[DFT (r2SCAN)] Mn₃FeAsP₃ (space group Pm, No. 6): mean atoms-in-molecules (AIM) charge on Mn = 0.73 e, mean atoms-in-molecules (AIM) charge on Fe = 0.43 e, mean atoms-in-molecules (AIM) charge on As = -0.49 e, mean atoms-in-molecules (AIM) charge on P = -0.71 e
[DFT (r2SCAN)] intermetallic Ho₂Al (space group Pnma, No. 62): density of states at the Fermi level = 0.73 per eV per atom
[DFT (r2SCAN)] iron palladium phosphide (FePdP₆) (space group C2/m, No. 12), 57Fe Mössbauer spectrum: δ(Fe) relative to α-Fe = -0.02 mm/s, iron quadrupole splitting Δ = -0.47 mm/s, EFG tensor eigenvalue Vzz for Fe = -2.68 ×10²¹ V/m², asymmetry parameter of the electric field gradient at Fe = 0.53
[r²SCAN+rVV10] In2Ga3Bi2 (space group C2/m): interband contribution to ε2 at 3 eV = 13, interband contribution to ε2 at 5 eV = 3.0